Simulation summary

DFT (LDA) predicts that LaBiAl₂O₆ (space group No. 121) (remark: doubtful: it includes the strain energy of another functional's geometry) has a formation energy per atom of -2.95 eV per atom.
DFT (LDA) predicts that Au2Nb3S6Te (space group P-62m) has a formation energy per atom of -1.01 eV per atom.
DFT-PBEsol gives LiMgN (space group No. 131) a formation energy per atom of -0.66 eV per atom.
DFT-PBE predicts that ordered PbHf₀.₅Ti₀.₅O₃ (space group No. 107) (remark: doubtful: it includes the strain energy of another functional's geometry) has a formation energy per atom of -2.48 eV per atom.
SCAN predicts that C54 TiGe₂ (remark: doubtful: it includes the strain energy of another functional's geometry) has a formation energy per atom of -0.47 eV per atom.
SevenNet-l3i5 (machine-learned potential) gives Ba3In2O6 (space group I4/mmm) a formation energy per atom of -2.14 eV per atom.
PBE+D3(BJ) predicts that NbSbBr (space group No. 156) has a formation energy per atom of -0.38 eV per atom.
MACE-MPA-0+D3(BJ) (machine-learned potential) predicts that ScY₂AlO₆ (space group No. 187) has a formation energy per atom of -3.60 eV per atom.
PW91 gives YSc4N5 (space group I4/m) (remark: doubtful: it includes the strain energy of another functional's geometry) a formation energy per atom of -2.11 eV per atom.
DFT-r2SCAN gives CsCu2Cl3 (space group Cmcm) a formation energy per atom of -1.16 eV per atom.
DFT-r2SCAN gives a two-dimensional crystal of HfMoSe₄ (remark: doubtful: it includes the strain energy of another functional's geometry) a formation energy per atom of -0.92 eV per atom.
PET-OMat-S (machine-learned potential) predicts that Hf₄AlGeC₂ (space group No. 187) has a formation energy per atom of -0.79 eV per atom.